Sc4AlInSi4 [P4/m]; r²SCAN; near-Fermi-level density of states (DOS, window half-width ≈ 0.2 eV): 0.333 states/eV per atom
Pt3RhSr2Si4 [P-4m2, No. 115]; r²SCAN; near-Fermi-level density of states (DOS, window half-width ≈ 0.2 eV): 0.459 states/eV per atom
NbHf2B6 [P6/mmm, No. 191]; HSEsol; near-Fermi-level density of states (DOS, window half-width ≈ 0.2 eV): 0.164 states/eV per atom
SnNiCu [P-62m, No. 189]; r²SCAN; near-Fermi-level density of states (DOS, window half-width ≈ 0.2 eV): 0.439 states/eV per atom
Au; r2SCAN+D3(BJ); near-Fermi-level density of states (DOS, window half-width ≈ 0.2 eV): 0.268 states/eV per atom; average vF: 14.30 10⁵ m/s
Cr [P63/mmc, No. 194]; LDA; near-Fermi-level density of states (DOS, window half-width ≈ 0.2 eV): 1.591 states/eV per atom; average vF: 2.593 10⁵ m/s
Nb2Cr3Mo [R-3m]; HISS; near-Fermi-level density of states (DOS, window half-width ≈ 0.2 eV): 0.494 states/eV per atom
Al5FeMn4 [P4/mmm, No. 123]; PBEsol+SOC; near-Fermi-level density of states (DOS, window half-width ≈ 0.2 eV): 0.732 states/eV per atom; maximum local spin moment: 2.179 μ_B; max. abs. orbital moment on a single atom: 0.036 μ_B